First-principles data

Formula, Case, Functional, Remark, Minimum energy thermochemically required for the reaction at 0 K [eV]
the gas-phase ion-pair formation e⁻ + Ru(CO)3(tBu-dad) → Ru(CO)2(tBu-dad)⁻ + CO⁺ + e⁻, "tBu-dad: 1,4-di-tert-butyl-1,4-diazabutadiene", B2GP-PLYP-D3(BJ)//ωB97X-D3(BJ), not checked against measurements; spin-contaminated, 13.39
gas-phase dissociative electron attachment e⁻ + SiH2Me → SiH2⁻ + CH3, -, ωB97M-V//ωB97X-D3(BJ), not checked against measurements, 1.69
"process e⁻ + CoCl(CO) → CoCl⁻ + CO (DEA, gas phase)", -, r2SCAN-D4//ωB97X-D3(BJ), not checked against measurements, 0.76
gas-phase dissociative electron attachment e⁻ + (CH2SiCl2)2 → C2H4Cl3Si2⁻ (SMILES Cl[Si]1C[Si](Cl)(Cl)C1) + Cl, "parent molecule: 1,1,3,3-tetrachloro-1,3-disilacyclobutane", CCSD(T)//ωB97X-D3(BJ), not checked against measurements, 2.31
gas-phase dissociative electron attachment e⁻ + pyridine → C5H4N⁻ (SMILES [c]1ccncc1) + H, -, B2GP-PLYP-D3(BJ)//ωB97X-D3(BJ), not checked against measurements, 3.31
S⁺ + Bi + 2e⁻ channel in the electron ionization of gas-phase BiS, -, B2GP-PLYP-D3(BJ)//ωB97X-D3(BJ), not checked against measurements, 13.52
gas-phase electron-impact dissociative ionization LuF + e⁻ → Lu⁺ + F + 2e⁻, -, ωB97M-V//ωB97X-D3(BJ), not checked against measurements, 12.61
electron-impact cracking of SiFClI2 gas to SiFClI⁺ + I + 2e⁻, -, CCSD(T)//ωB97X-D3(BJ), not checked against measurements, 10.83
the gas-phase dissociative electron attachment e⁻ + Si(OH)(OEt)3 → Si(OEt)3⁻ + OH, -, r2SCAN-D4//ωB97X-D3(BJ), not checked against measurements, 4.35
gas-phase dissociative electron attachment e⁻ + As(tBu) → As⁻ + tBu, -, r2SCAN-D4//ωB97X-D3(BJ), not checked against measurements, 1.09
EI fragmentation RuF(CO)3 + e⁻ → [CO]⁺ + RuF(CO)2 + 2e⁻ (gas phase), -, r2SCAN-D4//ωB97X-D3(BJ), not checked against measurements, 15.00
gas-phase dissociative electron attachment e⁻ + ZnMe(NCO) → ZnMe + NCO⁻, -, CCSD(T)//ωB97X-D3(BJ), not checked against measurements, 1.19